Computed values

formula & symmetry & system & functional & remark & result & experiment \\
\hline
InTe₂ (130) & Pnnm, #58 & - & r2SCAN+rVV10 & - & γ_surf 0.2 J m⁻² & - \\
SrB4 & P4/mbm & (100) surface & r2SCAN+rVV10 & - & γ_surf 2.0 J m⁻² & - \\
Th₂Si₃ & P6/mmm, #191 & - & DFT-r2SCAN & - & elastic shear modulus 66 GPa; tensile modulus 162 GPa & - \\
BaLuCuS₃ & Cmcm, #63 & - & TASK & - & theoretical Eg,dir^TASK − Eg,fund^TASK 0.15 eV & - \\
MgCdTe2 & I-42d & - & r2SCAN+rVV10 & - & average volume per atom 34 A^3/atom & - \\
Sc₂Te₅O₁₃ & P-1, #2 & - & r2SCAN+D4 & - & ρ_calc 5.51 g/cc; formation energy with respect to competing phases -10 meV per atom & - \\
pyrite-type copper diselenide & - & - & DFT-r2SCAN & - & ρ_calc 6.40 g/cc; formation energy with respect to competing phases 9 meV per atom; cohesive energy per atom 3.11 eV atom⁻¹; N(EF) 0.57 per eV per atom & - \\
Ca₁₂Fe₈Zr₇SnSi₄O₄₈ & P-1, #2 & - & r2SCAN+U & - & theoretical energy gap 3.3 eV & - \\
Ta₁₁O₂ & P1, #1 & - & DFT-r2SCAN & - & bulk modulus B 226 GPa & - \\
thortveitite (scandium disilicate) & C2/m, #12 & (110) surface plane & HSE06, as a correction to r2SCAN+rVV10 & about 0.6 eV more on a face of like energy & HSE06 ionization potential 8.69 eV; EA (HSE06, most stable surface) 2.27 eV & - \\
ZrMn₂ (11-22) & P6₃/mmc, #194 & - & DFT-r2SCAN & - & γ_surf 1.9 J m⁻² & - \\
CuZr₂₄W₇N₄₈ (111) & Cm, #8 & - & DFT-r2SCAN & - & γ_surf 1.2 J m⁻² & - \\
Ag₁₆InB₁₅Se₃₂ & I-4, #82 & - & r2SCAN, at 300 K with vibrations & - & vibrationally corrected r²SCAN volume at 300 K 19.77 A^3/atom & - \\
Ba₇SnW₈N₂₄ (111) & P1, #1 & - & DFT-r2SCAN & - & γ_surf 0.6 J m⁻² & - \\
skutterudite iridium triarsenide (100) & - & - & DFT-r2SCAN & may be polar & γ_surf 1.3 J m⁻² & - \\
calcite-type ScBO3 & R-3c & no spin & DFT-r2SCAN & - & ρ_calc 3.44 g/cc; cohesive energy per atom 7.02 eV atom⁻¹ & ScBO3 (calcite type, R-3c): density 3.45 g/cm³ \\